First-principles data

## cubic MgZn3Se4 (P-43m), Fe_Mg center, ordered alloy
DD-RSH-CAM results
remark: this method missed its lab check
highest thermodynamically stable charge state: 1 e
lowest charge state that is stable: 0.00 e

## magnesium aluminate spinel (Fd-3m), Se_O center
r2SCAN with HSE06 band edges results
remark: a further charge may be stable
highest thermodynamically stable charge state: 4 e
lowest charge state that is stable: 0.00 e

## MgZnSe2 (P-4m2), S on Se's site, an ordered alloy
DD-RSH-CAM results
remark: a charge may not be stable; a further charge may be stable
highest thermodynamically stable charge state: 2 e
lowest charge state that is stable: 0.00 e

## orthorhombic antimony trisulfide, Ag_Sb center, 4c Wyckoff site, 6 S neighbors, mean distance 2.84 Å
HSE results
remark: a lower state may be missing; a charge may not be stable; a further charge may be stable
highest thermodynamically stable charge state: 2 e
lowest charge state that is stable: -4 e

## monoclinic InAl7N8 (Cm), vanadium dopant on an aluminum site, ordered compound, not a random alloy, Wyckoff site 4b, 4 × N at d_avg = 1.90 Å
DD-RSH-CAM results
remark: this method missed its lab check
highest thermodynamically stable charge state: 2 e
lowest charge state that is stable: -1 e

## tetragonal zirconium silicate (I41/amd), Pd_i center
r2SCAN with HSE06 band edges results
remark: a further charge may be stable; a lower state may be missing
highest thermodynamically stable charge state: 4 e

## cubic Ga3AlP4 (P-43m), Mg_Ga center, ordered alloy
HSE results
remark: not checked against measurements
highest thermodynamically stable charge state: 0.00 e
lowest charge state that is stable: -1 e

## zinc-blende gallium phosphide (F-43m), Pt_i center
DD-RSH-CAM results
remark: a lower state may be missing; a further charge may be stable; a charge may not be stable; this method missed its lab check
highest thermodynamically stable charge state: 2 e

## macedonite (lead titanate), Ni_Ti center
r2SCAN with HSE06 band edges results
remark: a further charge may be stable; this method missed its lab check
highest thermodynamically stable charge state: 1 e
lowest charge state that is stable: -2 e

## Zn4SeS3 (P-43m), Sn on S's site, an ordered alloy
DD-RSH-CAM results
remark: a further charge may be stable
highest thermodynamically stable charge state: 4 e
lowest charge state that is stable: -2 e

## rhombohedral barium titanate, Ca_Ti center
HSE results
remark: a further charge may be stable
highest thermodynamically stable charge state: 0.00 e
lowest charge state that is stable: -2 e

## BiSbTe3 (P2/m), interstitial F, an ordered alloy
HSE results
remark: a lower state may be missing; this method missed its lab check
highest thermodynamically stable charge state: 1 e
lowest charge state that is stable: -1 e

## orthorhombic MgZnO2 (Pmc21), N_O center, ordered alloy, Wyckoff position 2a, neighbors: 2 Mg + 2 Zn, mean distance 1.98 Å
DD-RSH-CAM results
remark: a further charge may be stable; this method missed its lab check
highest thermodynamically stable charge state: 5 e
lowest charge state that is stable: -1 e

## tetragonal GaAlSb2 (P-4m2), Cr_i center, ordered alloy
r2SCAN+rVV10 with HSE06 band edges results
remark: a lower state may be missing; a further charge may be stable
highest thermodynamically stable charge state: 1 e
lowest charge state that is stable: 0.00 e

## cubic Al8SbAs7 (F-43m), H_As center, site 24g of an ordered alloy, 4 Al neighbours, ⟨d⟩ = 2.47 Å
r2SCAN with HSE06 band edges results
highest thermodynamically stable charge state: 2 e

## alpha-aluminum fluoride (R-3c), S_F center
r2SCAN with HSE06 band edges results
remark: the carriers may be the host's own; a charge may not be stable; this method missed its lab check
highest thermodynamically stable charge state: 5 e

## cubic MgZn7Se8 (F-43m), C_Zn center, site 24g of an ordered alloy, 4 Se neighbours, ⟨d⟩ = 2.46 Å
r2SCAN with HSE06 band edges results
highest thermodynamically stable charge state: 2 e
lowest charge state that is stable: -1 e

## cubic Mg3CdTe4 (P-43m), N_Te center, ordered alloy
DD-RSH-CAM results
remark: a charge may not be stable; a further charge may be stable; a lower state may be missing; this method missed its lab check
highest thermodynamically stable charge state: 3 e

## rhombohedral perovskite lanthanum aluminate, W_i center
r2SCAN with HSE06 band edges results
remark: a lower state may be missing; the guest may have taken a host atom's site; a further charge may be stable
highest thermodynamically stable charge state: 6 e

## luzonite Ga3AlAs4 (P-43m), Co_Al center, ordered alloy
HSE results
remark: a further charge may be stable; this method missed its lab check
highest thermodynamically stable charge state: 0.00 e
lowest charge state that is stable: -1 e

## galena (lead sulfide) (Fm-3m), W_Pb center
r2SCAN+rVV10 with HSE06 band edges results
remark: a further charge may be stable; this method missed its lab check
highest thermodynamically stable charge state: 4 e
lowest charge state that is stable: 1 e

## cristobalite-like GeSe2 (I-42d), interstitial Mn
r2SCAN+rVV10 with HSE06 band edges results
remark: a lower state may be missing; a further charge may be stable
highest thermodynamically stable charge state: 2 e

## cubic In3AlAs4 (P-43m), Nb_In center, ordered alloy
r2SCAN+rVV10 with HSE06 band edges results
remark: a further charge may be stable; a charge may not be stable
highest thermodynamically stable charge state: 2 e

## monoclinic arsenic triselenide (C2/m), Mn_i center
r2SCAN+rVV10 with HSE06 band edges results
remark: a lower state may be missing; a further charge may be stable; this method missed its lab check
highest thermodynamically stable charge state: 2 e
lowest charge state that is stable: -1 e